Relaxed structures from a DFT study of these cases:
- a Ga vacancy with added 2 H near the interface of Si3N4 on the polar faces of Al0.25Ga0.75N
- a Ga vacancy near the interface of Si3N4 on the polar faces of Al0.25Ga0.75N

They can include metastable forms and reference structures, such as a clean host or a free molecule. Learned potentials proposed many of the starting structures, and made any amorphous part.

A periodic cell (Al20Ga54H23N146Si50, charge -1), relaxed in r2SCAN:
293
Lattice="11.4786 0 0 -0.4415 11.4701 0 -0.3003 -0.2072 23.7841" pbc="T T T"
H 7.256 10.331 0.007
N 10.196 1.201 0.466
N 0.04 6.63 0.536
N 9.172 4.408 0.674
N 6.987 1.982 0.767
N 3.83 2.716 0.831
N 0.749 3.522 0.833
N 6.087 5.027 0.763
N 2.123 8.899 0.828
N 10.56 9.681 0.805
N 4.302 11.081 0.772
N 1.635 0.417 0.928
N 3.1 5.805 0.928
N 8.3 7.37 0.907
N 5.237 8.042 0.894
N 7.464 10.426 0.991
Ga 8.737 2.498 1.24
Al 0.404 1.678 1.347
Ga 10.136 7.859 1.323
Al 9.246 10.968 1.301
Ga 6.534 0.283 1.421
Ga 3.356 0.895 1.433
Ga 5.687 3.188 1.395
Ga 10.949 4.87 1.395
Ga 7.833 5.571 1.438
Al 4.76 6.27 1.443
Ga 1.792 7.049 1.366
Al 0.837 10.189 1.402
Ga 2.578 4.1 1.453
Ga 6.981 8.635 1.524
Ga 3.899 9.332 1.488
N 8.787 2.515 3.24
N 9.224 10.939 3.213
N 0.358 1.756 3.257
N 5.66 3.32 3.349
N 10.962 4.843 3.302
N 10.098 7.841 3.278
N 0.859 10.078 3.309
N 6.523 0.21 3.36
N 3.489 0.957 3.374
N 2.574 4.06 3.398
N 7.82 5.542 3.356
N 4.82 6.329 3.362
N 1.737 7.114 3.358
N 6.939 8.614 3.427
N 3.894 9.323 3.409
Ga 1.683 0.45 3.915
Ga 10.097 1.241 3.937
Ga 6.998 2.013 3.936
Ga 9.199 4.284 3.95
Al 3.04 5.831 3.926
Ga 10.542 9.654 3.92
Ga 3.901 2.755 3.987
Ga 0.803 3.516 3.965
Al 6.083 5.056 3.97
Ga -0.032 6.606 3.976
Ga 8.319 7.341 3.956
Al 5.213 8.081 4.008
Al 2.135 8.858 3.988
Ga 7.452 10.434 3.962
Ga 4.343 11.146 4.033
N 2.995 5.849 5.847
N 1.695 0.466 5.878
N 10.102 1.232 5.871
N 6.989 1.957 5.899
N 3.894 2.755 5.925
N 0.775 3.546 5.915
N 9.251 4.301 5.894
N 6.1 5.043 5.852
N -0.028 6.554 5.92
N 8.317 7.354 5.882
N 5.184 8.132 5.884
N 2.162 8.856 5.886
N 10.533 9.649 5.865
N 7.413 10.451 5.895
N 4.366 11.132 5.979
Al 6.552 0.208 6.539
Ga 8.77 2.491 6.524
Ga 5.672 3.258 6.538
Ga 2.568 4.055 6.526
Al 10.981 4.803 6.52
Ga 7.869 5.555 6.494
Ga 4.772 6.325 6.52
Al 1.716 7.103 6.49
Ga 10.098 7.864 6.466
Ga 6.974 8.65 6.502
Al 3.89 9.37 6.526
Ga 0.822 10.151 6.521
Ga 3.453 0.968 6.567
Ga 0.379 1.736 6.562
Ga 9.202 10.921 6.582
N 6.525 0.217 8.435
N 10.991 4.803 8.414
N 7.815 5.545 8.426
N 1.721 7.111 8.379
N 10.049 7.79 8.389
N 6.937 8.628 8.44
N 3.917 9.337 8.414
N 3.432 1.019 8.525
N 0.424 1.71 8.525
N 8.766 2.513 8.456
N 5.633 3.289 8.49
N 2.611 4.018 8.484
N 4.824 6.325 8.477
N 0.939 10.236 8.485
N 9.184 10.933 8.454
H 10.15 8.749 8.734
H -0.002 10.06 8.854
Ga 9.198 4.307 9.032
Ga -0.031 6.604 9.042
Ga 8.264 7.343 9.024
Al 5.222 8.106 9.034
Ga 10.089 1.167 9.103
Ga 6.995 1.992 9.088
Al 3.905 2.77 9.105
Ga 0.833 3.522 9.132
Al 6.103 5.034 9.051
Ga 3.018 5.825 9.095
Ga 2.164 8.859 9.141
Ga 7.487 10.42 9.075
Ga 4.319 11.145 9.072
Al 1.735 0.501 9.19
N 6.135 5.02 10.942
N 8.361 7.402 10.925
N 5.217 8.103 10.922
N 10.08 1.316 11.049
N 3.912 2.787 11.005
N 9.196 4.325 10.956
N 2.965 5.861 11.041
N -0.018 6.672 10.953
N 7.449 10.423 11.046
N 4.275 11.064 11.014
N 1.714 0.491 11.107
N 7.045 1.991 11.063
N 0.819 3.519 11.127
N 2.186 8.828 11.097
N 10.602 9.806 11.447
Ga 10.965 4.893 11.524
Ga 6.492 0.169 11.591
Al 8.798 2.579 11.579
Ga 5.684 3.246 11.628
Ga 7.874 5.64 11.584
Ga 4.788 6.289 11.556
Ga 10.122 7.994 11.612
Ga 7 8.619 11.567
Al 3.934 9.284 11.619
Ga 3.497 0.988 11.711
Al 0.353 1.724 11.651
Al 1.667 7.097 11.684
Ga 9.197 11.008 11.706
Ga 2.602 4.074 11.78
Ga 0.919 10.144 11.899
H 0.248 1.562 13.234
H 3.801 1.166 13.302
N 6.09 0.001 13.422
N 8.936 2.943 13.393
N 10.797 5.191 13.456
N 8.059 5.758 13.505
N 5 6.114 13.456
N 9.984 7.774 13.514
N 6.983 8.275 13.455
N 1.395 7.161 13.56
N 4.068 8.692 13.568
N 5.572 3.157 13.719
N 2.947 4.276 13.661
N 8.995 0.029 13.838
H 6.543 3.399 13.947
H -0.017 4.516 13.861
Si 9.144 4.561 13.934
N 1.63 9.849 13.854
Si 8.395 7.401 14.011
Si 5.493 7.619 14.044
H 4.269 9.627 13.96
Si -0.215 6.832 14.121
Si 4.554 4.658 14.207
H 0.441 2.652 14.297
Si 2.391 8.35 14.329
H 9.306 10.981 14.335
Si 5.57 1.34 14.425
Si 6.947 11.2 14.497
Si 8.818 1.72 14.575
N 0.551 3.383 15.018
Si 2.17 3.896 15.122
Si 0.905 10.603 15.124
N 7.223 1.404 15.151
N 1.516 0.809 15.386
N 10.676 10.64 15.544
N 9.204 4.327 15.606
N 3.368 2.735 15.711
N 8.46 7.851 15.724
N 4.642 0.455 15.775
N 10.081 1.839 15.785
N 5.688 7.652 15.761
N 6.578 10.179 15.794
N 4.708 4.834 15.944
N -0.379 6.787 15.881
Si 10.612 3.457 16.031
N 2.808 8.039 16.024
Si -0.113 0.805 16.134
Si 3.015 1.175 16.148
H 9.051 5.127 16.205
N 1.95 5.249 16.255
Si 7.034 8.591 16.294
Si 9.807 7.584 16.75
Si 4.538 3.342 16.837
Si 4.373 7.926 16.756
N 1.291 10.033 16.776
Si 5.259 10.863 16.776
H 6.41 2.053 16.91
Si 0.5 5.749 17.01
Si 3.446 5.393 17.054
Si -0.363 10.2 17.162
N 4.247 9.572 17.401
N 11.07 4.207 17.476
Si 2.512 9.162 17.46
N 5.697 2.363 17.58
H 6.81 6.046 17.694
N 2.59 1.353 17.798
N 10.304 8.914 17.802
N -0.152 0.317 17.869
N 9.399 6.436 17.949
N 6.855 0.12 18.035
N 4.061 6.696 17.96
N 7.083 8.766 18.012
N 3.497 4.004 18.058
H 2.017 0.623 18.193
H 8.759 2.135 18.473
N 0.608 6.741 18.453
Si 7.928 5.993 18.648
Si 7.371 10.358 18.736
Si 2.666 2.736 18.793
Si 10.059 3.885 18.91
Si 5.922 1.277 19.005
N 9.634 2.204 18.99
N 8.351 4.428 19.197
Si 10.567 6.511 19.229
N 2.11 8.844 19.201
Si 10.357 0.683 19.278
N 8.975 10.668 19.37
Si 10.111 9.294 19.5
Si 6.5 8.126 19.573
Si 4.274 6.277 19.678
N 4.977 -0.057 19.812
N 1.288 3.028 19.822
Si 1.606 7.265 19.801
N 10.923 4.976 19.939
N 3.795 2.312 19.993
N 5.425 4.905 20.023
N 2.565 5.857 20.138
N 7.497 6.863 20.104
N 4.893 7.923 20.132
N 6.393 2.479 20.23
N 9.903 7.77 20.178
N 6.636 9.755 20.175
Si 7.107 4.046 20.293
N 2.139 0.317 20.369
Si 1.717 10.062 20.438
Si 1.12 4.653 20.47
N -0.028 9.887 20.46
Si 4.89 3.373 20.612
Si 3.771 0.747 20.65
Si 4.781 9.74 20.657
Si 1.123 1.597 20.907
N 10.984 0.935 21
H -0.388 10.704 20.971
Si 8.694 7.374 21.323
N 0.707 7.369 21.424
H 0.166 8.234 21.381
N 3.138 9.878 21.534
Si 7.26 10.096 21.771
N 8.364 0.285 22.013
N 7.346 4.321 22.033
N 0.772 4.83 22.184
N 9.544 6.03 22.217
N 8.206 8.749 22.175
N 4.07 0.944 22.33
N 4.506 3.65 22.269
N 5.53 10.152 22.262
H 7.562 0.826 22.358
Si 9.805 1.258 22.372
N 1.665 2.298 22.393
N 10.106 3.038 22.374
H 5.472 6.142 22.392
Si -0.164 6.242 22.503
Si 8.956 4.405 22.686
Si 5.763 4.752 22.795
Si 4.048 10.831 22.809
Si 3.42 2.415 22.895
Si 0.368 3.35 22.895
H 1.9 8.671 23.59
H 10.208 9.449 23.565
H 7.944 7.318 23.68
H 4.961 7.891 23.657

A periodic cell (Al20Ga54H23N146Si50, charge +2, net moment 3 μB), relaxed in r2SCAN:
293
Lattice="11.4786 0 0 -0.4415 11.4701 0 -0.3003 -0.2072 23.7841" pbc="T T T"
H 7.244 10.33 0.006
N 10.191 1.205 0.464
N 0.035 6.63 0.533
N 9.173 4.407 0.672
N 6.984 1.984 0.763
N 3.828 2.719 0.825
N 0.744 3.52 0.831
N 6.087 5.027 0.758
N 2.124 8.902 0.817
N 10.556 9.681 0.801
N 4.299 11.085 0.767
N 1.632 0.42 0.925
N 8.291 7.368 0.9
N 5.234 8.044 0.879
N 3.076 5.797 1.044
N 7.457 10.428 0.988
Ga 8.734 2.495 1.237
Al 0.39 1.668 1.346
Ga 10.118 7.866 1.32
Al 9.24 10.968 1.297
Ga 6.532 0.285 1.419
Ga 3.355 0.884 1.43
Ga 5.691 3.183 1.397
Ga 10.937 4.867 1.4
Ga 7.844 5.57 1.442
Ga 1.715 7.106 1.392
Al 0.828 10.195 1.396
Ga 2.539 4.003 1.48
Al 4.836 6.287 1.452
Ga 6.987 8.64 1.524
Ga 3.902 9.341 1.482
N 8.783 2.511 3.241
N 9.22 10.931 3.215
N 0.355 1.752 3.258
N 5.655 3.315 3.349
N 10.958 4.837 3.304
N 4.798 6.317 3.347
N 1.743 7.094 3.348
N 10.098 7.834 3.273
N 0.858 10.067 3.304
N 6.518 0.206 3.36
N 3.483 0.953 3.372
N 2.573 4.064 3.397
N 7.814 5.541 3.357
N 6.935 8.604 3.427
N 3.893 9.317 3.401
Ga 1.677 0.44 3.911
Ga 10.09 1.236 3.929
Ga 6.996 2.006 3.933
Ga 10.539 9.64 3.917
Ga 3.907 2.741 3.993
Ga 0.785 3.509 3.972
Ga 9.191 4.279 3.953
Al 6.085 5.043 3.972
Al 3.035 5.821 3.965
Ga -0.05 6.599 3.991
Ga 8.324 7.339 3.969
Al 5.21 8.082 4.006
Al 2.139 8.857 3.984
Ga 7.443 10.428 3.952
Ga 4.339 11.142 4.028
N 1.689 0.449 5.88
N 10.091 1.221 5.879
N 6.982 1.951 5.901
N 3.888 2.741 5.929
N 0.773 3.529 5.918
N 9.248 4.293 5.898
N 6.096 5.035 5.851
N 2.995 5.831 5.861
N -0.021 6.545 5.921
N 8.322 7.352 5.889
N 5.184 8.114 5.881
N 2.166 8.833 5.877
N 10.53 9.641 5.865
N 7.406 10.446 5.898
N 4.36 11.118 5.978
Al 6.539 0.203 6.524
Ga 8.76 2.492 6.513
Ga 5.666 3.252 6.534
Ga 2.562 4.035 6.533
Al 10.98 4.797 6.524
Ga 7.87 5.556 6.498
Ga 4.774 6.31 6.526
Al 1.713 7.085 6.499
Ga 6.975 8.632 6.497
Al 3.891 9.352 6.519
Ga 0.827 10.127 6.503
Ga 9.199 10.903 6.49
Ga 3.445 0.95 6.561
Ga 0.376 1.719 6.555
Ga 10.104 7.858 6.559
N 6.521 0.208 8.432
N 11 4.763 8.418
N 7.809 5.529 8.43
N 1.73 7.079 8.387
N 10.088 7.85 8.438
N 6.938 8.611 8.441
N 3.931 9.314 8.412
N 9.127 10.946 8.442
N 3.409 0.982 8.529
N 0.412 1.673 8.533
N 8.762 2.479 8.458
N 5.623 3.268 8.495
N 2.607 3.986 8.493
N 4.819 6.298 8.484
N 0.933 10.179 8.479
H 0.043 9.767 8.776
H 9.73 10.18 8.754
Ga 9.199 4.306 9.014
Al 6.105 5.019 9.047
Ga -0.073 6.625 9.002
Ga 8.351 7.358 8.983
Al 5.228 8.072 9.025
Ga 10.091 1.22 9.124
Ga 6.982 1.987 9.084
Al 3.895 2.736 9.096
Ga 0.83 3.5 9.125
Ga 3.012 5.796 9.089
Ga 2.185 8.82 9.122
Ga 7.383 10.388 9.087
Ga 4.303 11.121 9.061
Al 1.71 0.444 9.183
N 9.197 4.309 10.946
N -0.007 6.641 10.94
N 8.34 7.381 10.907
N 5.211 8.076 10.917
N 3.905 2.749 11.009
N 6.13 4.996 10.951
N 4.266 11.039 11.009
N 1.679 0.434 11.107
N 10.067 1.28 11.068
N 7.041 1.975 11.064
N 0.819 3.483 11.141
N 2.967 5.825 11.059
N 2.178 8.806 11.096
N 7.44 10.41 11.053
Ga 10.967 4.869 11.509
Ga 10.097 7.886 11.527
Ga 6.989 8.592 11.55
Ga 6.466 0.162 11.585
Al 8.787 2.581 11.576
Ga 5.678 3.224 11.609
Ga 7.871 5.623 11.565
Ga 4.791 6.267 11.55
Al 3.935 9.258 11.606
Ga 3.479 0.949 11.711
Al 0.348 1.695 11.668
Ga 2.607 4.032 11.737
Al 1.668 7.07 11.672
N 10.557 9.775 11.703
Ga 9.093 11.059 11.854
Ga 0.994 10.126 11.963
H 3.704 1.119 13.289
H 0.231 1.535 13.251
N 6.113 0.023 13.424
N 8.931 2.954 13.389
N 10.787 5.211 13.444
N 6.976 8.291 13.444
N 8.071 5.785 13.495
N 4.995 6.114 13.466
N 9.993 7.803 13.455
N 1.416 7.135 13.56
N 4.067 8.689 13.563
N 5.591 3.144 13.749
N 2.999 4.249 13.7
N 9.027 0.015 13.835
H 6.578 3.379 13.925
H -0.028 4.541 13.859
Si 9.144 4.576 13.932
N 1.619 9.827 13.86
Si 8.391 7.431 13.997
Si 5.494 7.635 14.049
H 4.266 9.627 13.952
Si -0.208 6.843 14.109
Si 4.635 4.659 14.249
H 0.453 2.681 14.296
Si 2.406 8.335 14.338
Si 5.642 1.35 14.448
H 9.334 10.989 14.376
Si 6.966 11.192 14.498
Si 8.843 1.74 14.58
N 0.544 3.423 15.007
Si 0.91 10.609 15.129
N 7.269 1.395 15.167
Si 2.134 3.958 15.178
N 1.535 0.819 15.368
N 10.682 10.66 15.538
N 9.195 4.337 15.604
N 3.333 2.803 15.723
N 8.475 7.882 15.703
N 4.664 0.511 15.761
N 10.104 1.857 15.775
N 5.697 7.663 15.76
N 6.584 10.187 15.793
N -0.38 6.813 15.863
Si 10.606 3.481 16.039
N 4.745 4.854 15.969
N 2.819 8.046 16.026
Si -0.098 0.821 16.137
Si 3.032 1.192 16.117
H 9.027 5.133 16.206
N 1.959 5.301 16.264
Si 7.043 8.6 16.299
Si 9.808 7.605 16.749
Si 4.387 7.952 16.76
N 1.294 10.04 16.766
Si 5.276 10.888 16.783
H 6.443 2.085 16.932
Si 4.574 3.377 16.865
Si 0.491 5.785 17.016
Si 3.46 5.429 17.069
Si -0.36 10.214 17.163
N 4.247 9.603 17.381
N 11.082 4.234 17.473
Si 2.515 9.179 17.465
N 5.71 2.378 17.586
H 6.821 6.053 17.688
N 2.605 1.386 17.767
N 10.304 8.931 17.797
N -0.129 0.336 17.864
N 9.408 6.451 17.942
N 6.862 0.138 18.031
N 3.495 4.019 18.044
N 4.078 6.723 17.966
N 7.09 8.778 18.01
H 1.965 0.679 18.111
N 0.611 6.767 18.45
H 8.757 2.158 18.501
Si 7.936 6.005 18.648
Si 7.38 10.373 18.736
Si 2.672 2.747 18.798
Si 10.072 3.901 18.918
Si 5.93 1.284 19.021
N 9.653 2.222 18.978
N 8.366 4.443 19.199
Si 10.571 6.53 19.232
N 2.12 8.859 19.195
Si 10.366 0.699 19.279
N 8.986 10.686 19.358
Si 10.116 9.31 19.502
Si 6.511 8.139 19.577
Si 4.289 6.3 19.69
N 4.987 -0.049 19.808
N 1.3 3.042 19.819
Si 1.613 7.284 19.801
N 10.944 4.995 19.943
N 3.817 2.319 19.974
N 5.429 4.916 20.018
N 2.575 5.872 20.13
N 7.504 6.872 20.102
N 4.903 7.94 20.137
N 6.404 2.492 20.233
N 9.906 7.785 20.179
N 6.646 9.769 20.173
N 2.148 0.336 20.344
Si 7.119 4.058 20.292
Si 1.723 10.08 20.431
Si 1.139 4.669 20.471
N -0.02 9.9 20.454
Si 3.779 0.755 20.643
Si 4.899 3.385 20.613
Si 4.789 9.75 20.659
Si 1.129 1.604 20.902
N 10.992 0.947 20.995
H -0.381 10.711 20.973
Si 8.697 7.387 21.325
N 0.715 7.381 21.423
H 0.179 8.25 21.383
N 3.141 9.894 21.526
Si 7.267 10.108 21.772
N 8.368 0.298 22.005
N 7.352 4.332 22.032
N 0.8 4.845 22.198
N 9.551 6.036 22.214
N 8.209 8.758 22.178
H 7.564 0.841 22.345
N 4.078 0.955 22.322
N 4.499 3.668 22.269
N 5.534 10.16 22.261
Si 9.808 1.263 22.369
N 1.67 2.306 22.388
N 10.117 3.049 22.371
H 5.471 6.148 22.395
Si -0.165 6.253 22.492
Si 8.962 4.413 22.685
Si 5.776 4.755 22.787
Si 4.052 10.839 22.803
Si 3.421 2.417 22.886
Si 0.368 3.354 22.887
H 4.976 7.908 23.643
H 1.891 8.676 23.579
H 10.196 9.45 23.56
H 7.934 7.317 23.673

A periodic cell (Al20Ga54H23N146Si50, charge +2, net moment 3 μB), relaxed in r2SCAN:
293
Lattice="11.4786 0 0 -0.4415 11.4701 0 -0.3003 -0.2072 23.7841" pbc="T T T"
H 7.241 10.328 0.006
N 10.192 1.201 0.463
N 0.035 6.627 0.535
N 9.172 4.402 0.672
N 6.984 1.979 0.762
N 3.829 2.716 0.825
N 0.744 3.517 0.831
N 6.085 5.024 0.757
N 2.124 8.9 0.818
N 10.556 9.678 0.801
N 4.3 11.083 0.767
N 1.633 0.418 0.925
N 8.29 7.365 0.903
N 5.234 8.042 0.88
N 3.076 5.794 1.044
N 7.458 10.425 0.987
Ga 8.735 2.488 1.24
Al 0.39 1.664 1.347
Ga 10.118 7.863 1.32
Al 9.24 10.965 1.296
Ga 6.534 0.281 1.423
Ga 3.356 0.881 1.431
Ga 5.692 3.178 1.398
Ga 10.937 4.861 1.398
Ga 7.842 5.565 1.439
Ga 1.715 7.105 1.391
Al 0.828 10.193 1.396
Ga 2.539 3.999 1.48
Al 4.837 6.285 1.452
Ga 6.986 8.64 1.526
Ga 3.901 9.34 1.483
N 8.785 2.502 3.242
N 9.222 10.927 3.211
N 0.355 1.748 3.257
N 5.657 3.309 3.349
N 10.958 4.831 3.303
N 4.798 6.315 3.347
N 1.744 7.093 3.349
N 10.096 7.83 3.276
N 0.858 10.066 3.304
N 6.523 0.2 3.363
N 3.487 0.95 3.372
N 2.574 4.062 3.397
N 7.812 5.532 3.355
N 6.934 8.603 3.428
N 3.892 9.315 3.403
Ga 1.68 0.44 3.912
Ga 10.092 1.226 3.941
Ga 6.999 1.999 3.938
Ga 10.537 9.645 3.917
Ga 3.909 2.737 3.992
Ga 0.786 3.502 3.972
Ga 9.191 4.268 3.95
Al 6.082 5.037 3.97
Al 3.035 5.819 3.965
Ga -0.047 6.59 3.978
Ga 8.314 7.331 3.956
Al 5.208 8.081 4.007
Al 2.138 8.858 3.985
Ga 7.454 10.426 3.966
Ga 4.344 11.141 4.033
N 6.091 5.031 5.849
N 1.693 0.452 5.877
N 10.098 1.208 5.882
N 6.986 1.944 5.903
N 3.889 2.742 5.928
N 0.775 3.529 5.918
N 9.248 4.283 5.895
N 2.992 5.833 5.862
N -0.025 6.538 5.918
N 8.313 7.337 5.883
N 5.181 8.114 5.883
N 2.162 8.835 5.88
N 10.533 9.63 5.865
N 7.419 10.438 5.905
N 4.365 11.117 5.981
Al 6.553 0.193 6.538
Ga 8.768 2.472 6.523
Ga 5.669 3.243 6.535
Ga 2.563 4.034 6.533
Al 10.977 4.784 6.514
Ga 7.865 5.537 6.485
Ga 4.773 6.311 6.526
Al 1.714 7.089 6.494
Ga 10.095 7.845 6.455
Ga 6.972 8.638 6.497
Al 3.888 9.355 6.521
Ga 0.825 10.135 6.503
Ga 3.45 0.95 6.562
Ga 0.375 1.716 6.561
Ga 9.21 10.896 6.592
N 6.531 0.195 8.441
N 10.989 4.782 8.412
N 7.808 5.52 8.422
N 1.721 7.092 8.386
N 10.043 7.768 8.385
N 6.93 8.615 8.441
N 3.908 9.32 8.415
N 3.427 0.997 8.527
N 0.417 1.69 8.534
N 8.768 2.486 8.462
N 5.628 3.269 8.494
N 2.606 3.998 8.494
N 4.819 6.306 8.484
N 0.928 10.216 8.477
N 9.212 10.887 8.486
H 10.132 8.74 8.698
H -0.035 10.048 8.786
Ga 9.194 4.287 9.02
Al 6.097 5.013 9.047
Ga -0.033 6.581 9.019
Ga 8.251 7.319 8.994
Al 5.215 8.089 9.026
Ga 10.085 1.145 9.109
Ga 6.992 1.974 9.08
Al 3.901 2.746 9.096
Ga 0.827 3.5 9.123
Ga 3.017 5.804 9.09
Ga 2.156 8.844 9.129
Ga 7.489 10.402 9.078
Ga 4.318 11.126 9.062
Al 1.728 0.478 9.178
N 9.195 4.316 10.949
N 6.129 5.003 10.949
N -0.017 6.654 10.94
N 8.342 7.386 10.904
N 5.209 8.081 10.918
N 3.905 2.759 11.008
N 4.264 11.044 11.011
N 1.685 0.446 11.105
N 10.07 1.288 11.067
N 7.041 1.977 11.063
N 0.817 3.496 11.137
N 2.962 5.835 11.058
N 2.173 8.813 11.098
N 7.441 10.411 11.059
Ga 10.962 4.869 11.518
Ga 6.471 0.16 11.579
Al 8.79 2.578 11.572
Ga 5.681 3.225 11.609
Ga 7.867 5.622 11.573
Ga 4.789 6.273 11.551
Ga 10.089 7.889 11.564
Ga 6.985 8.606 11.553
Al 3.933 9.265 11.605
Ga 3.484 0.957 11.71
Al 0.344 1.702 11.66
Ga 2.606 4.039 11.738
Al 1.667 7.079 11.678
N 10.561 9.775 11.692
Ga 9.097 11.063 11.828
Ga 0.995 10.139 11.96
H 0.245 1.551 13.246
H 3.719 1.131 13.29
N 6.111 0.018 13.421
N 8.93 2.954 13.389
N 10.786 5.212 13.447
N 6.974 8.285 13.445
N 8.067 5.782 13.498
N 4.99 6.114 13.464
N 9.989 7.802 13.474
N 1.411 7.139 13.562
N 4.064 8.69 13.563
N 5.59 3.146 13.747
N 2.995 4.25 13.7
N 9.025 0.017 13.832
H 6.576 3.38 13.928
H -0.03 4.54 13.862
Si 9.141 4.573 13.935
N 1.616 9.831 13.859
Si 8.385 7.427 14.007
Si 5.489 7.635 14.049
H 4.265 9.628 13.951
Si -0.21 6.842 14.119
Si 4.632 4.658 14.247
H 0.451 2.683 14.295
Si 2.403 8.339 14.339
Si 5.637 1.347 14.441
H 9.332 10.988 14.369
Si 6.965 11.192 14.495
Si 8.841 1.736 14.576
N 0.541 3.424 15.008
Si 0.907 10.61 15.13
N 7.264 1.395 15.162
Si 2.131 3.958 15.177
N 1.531 0.82 15.37
N 10.68 10.658 15.54
N 9.195 4.339 15.606
N 3.33 2.802 15.725
N 8.47 7.877 15.71
N 4.661 0.51 15.76
N 10.1 1.856 15.776
N 5.693 7.662 15.76
N 6.583 10.186 15.791
N -0.382 6.811 15.869
Si 10.604 3.48 16.041
N 4.743 4.853 15.967
N 2.816 8.046 16.026
Si -0.102 0.82 16.137
Si 3.03 1.19 16.117
H 9.028 5.134 16.209
N 1.957 5.3 16.265
Si 7.039 8.6 16.3
Si 9.806 7.604 16.754
Si 4.384 7.952 16.76
N 1.292 10.04 16.766
Si 5.274 10.888 16.781
H 6.441 2.082 16.929
Si 4.573 3.376 16.863
Si 0.49 5.782 17.02
Si 3.459 5.428 17.068
Si -0.361 10.213 17.164
N 4.245 9.602 17.381
N 11.081 4.231 17.475
Si 2.513 9.179 17.466
N 5.709 2.376 17.584
H 6.821 6.052 17.69
N 2.603 1.384 17.767
N 10.303 8.929 17.8
N -0.131 0.335 17.866
N 9.407 6.449 17.946
N 6.86 0.136 18.031
N 3.495 4.017 18.044
N 4.076 6.722 17.966
N 7.087 8.777 18.011
H 1.957 0.681 18.108
H 8.755 2.156 18.503
N 0.609 6.765 18.453
Si 7.935 6.003 18.65
Si 7.378 10.372 18.737
Si 2.672 2.745 18.797
Si 10.071 3.899 18.919
Si 5.927 1.283 19.021
N 9.651 2.22 18.98
N 8.365 4.441 19.201
Si 10.57 6.528 19.236
N 2.118 8.858 19.196
Si 10.365 0.697 19.279
N 8.984 10.684 19.359
Si 10.114 9.309 19.505
Si 6.51 8.138 19.578
Si 4.288 6.299 19.69
N 4.987 -0.052 19.809
N 1.302 3.041 19.82
Si 1.613 7.282 19.802
N 10.943 4.992 19.945
N 3.82 2.315 19.971
N 5.428 4.914 20.018
N 2.575 5.871 20.132
N 7.503 6.87 20.104
N 4.902 7.938 20.137
N 6.404 2.49 20.233
N 9.906 7.783 20.182
N 6.646 9.767 20.174
N 2.147 0.335 20.344
Si 7.118 4.055 20.293
Si 1.722 10.078 20.432
Si 1.14 4.667 20.473
N -0.021 9.898 20.457
Si 3.778 0.751 20.643
Si 4.898 3.382 20.612
Si 4.788 9.748 20.66
Si 1.129 1.602 20.902
N 10.991 0.945 20.995
H -0.381 10.71 20.975
Si 8.696 7.385 21.326
N 0.714 7.379 21.425
H 0.178 8.248 21.385
N 3.139 9.892 21.528
Si 7.266 10.106 21.774
N 8.367 0.296 22.006
N 7.351 4.329 22.032
N 0.8 4.843 22.2
N 9.55 6.034 22.216
N 8.207 8.756 22.18
H 7.565 0.838 22.349
N 4.077 0.953 22.322
N 4.497 3.665 22.268
N 5.534 10.157 22.262
Si 9.808 1.26 22.369
N 1.67 2.304 22.388
N 10.117 3.046 22.372
H 5.47 6.146 22.396
Si -0.166 6.25 22.494
Si 8.962 4.409 22.685
Si 5.775 4.752 22.787
Si 4.052 10.837 22.804
Si 3.421 2.414 22.887
Si 0.368 3.352 22.887
H 4.976 7.908 23.644
H 1.892 8.675 23.58
H 10.198 9.445 23.56
H 7.933 7.316 23.676
